Formula  Space group  Method  Result
Mn₁₀Ge₃Si₃  P-62m  DFT-r2SCAN  ρ_calc 6.65 g cm⁻³; ΔE vs. competing phases 13 meV per atom; cohesive energy per atom 3.89 eV atom⁻¹; electronic DOS g(EF) 0.37 per eV per atom
BaMgNi₂O₆  R-3  DFT-r2SCAN  G 49 GPa; elastic modulus (E) 128 GPa
dititanium carbide (Ti₂C)  P4₂/mnm  DFT-r2SCAN  magnetic moment per atom 0.00 μB/atom
Rb2HfO3  Cmc21  r2SCAN0, of the electrons alone, at long wavelengths  refractive index anisotropy (Δn) 0.008; index of refraction (n) 1.572